1. β-gallium oxide in C2/m, No. 12, C dopant on an O site complexed with a Be dopant on a Ga site (CO–BeGa), spin-1/2 center with net charge 0 and roughly C1 symmetry, on the gallium site surrounded by 4 O at 1.84 Å on average and the oxygen site surrounded by 3 Ga at 1.87 Å on average: HSE06 (remark: this charge is never the stable one) net spin on all the Be atoms 0.07 electrons, net spin on all the C atoms 0.72 electrons, net spin on all the Ga atoms 0.04 electrons, net spin on all the O atoms 0.16 electrons
2. cubic diamond (carbon), substitutional Be atom (BeC), defect charge -1, electron spin 1/2, point symmetry close to C_3v: r2SCAN on HSE06 geometries net spin on all the Be atoms 0.10 electrons, net spin on all the C atoms 0.90 electrons
3. 4H-silicon carbide in P6<sub>3</sub>mc, No. 186, vanadium dopant on a Si site complexed with a Be dopant on a Si site, 4H, charge 0, S = 1/2, hexagonal and quasi-cubic Si sites, approx. C1 symmetry: PBEsol on HSE06 geometries net spin on all the Be atoms 0.06 electrons, net spin on all the C atoms 0.86 electrons, net spin on all the Si atoms 0.07 electrons, net spin on all the V atoms 0.01 electrons
4. gallium nitride, Mn dopant on a Ga site complexed with a Be dopant on a Ga site (MnGa–BeGa), charge q = -1, electron spin 2, symmetry ≈ Cs: r2SCAN on HSE06 geometries net spin on all the Be atoms 0.01 electrons, net spin on all the Ga atoms 0.11 electrons, net spin on all the Mn atoms 3.73 electrons, net spin on all the N atoms 0.14 electrons